DFT results

At the HSE06 level, monoclinic hafnium oxide (No. 14) (using the r²SCAN-relaxed structure) shows a calculated energy band gap of 5.6 eV. In the lab, it shows a band gap of 5.7 eV (monoclinic).
At the PBE level, hafnium tin carbide MAX phase shows a polycrystalline shear modulus G of 85.4 GPa, an isotropic Young's modulus of 212 GPa, an aggregate Poisson's ratio of 0.242, a second-order elastic constant C$_{11}$ of 241 GPa, a second-order elastic constant C$_{12}$ of 60.5 GPa and a second-order elastic constant C$_{13}$ of 99.5 GPa. Experiment gives Hf2SnC (P63/mmc) a Young's modulus of 237 GPa (211 MAX phase).
At the HSEsol level, BaMn$_2$As$_2$ (barium manganese arsenide) (No. 139) shows a heat of formation of -1.0 eV/atom.
According to HSEsol, NaAl$_{11}$O$_{17}$ (sodium beta-alumina) (No. 194) has a heat of formation of -3.2 eV/atom.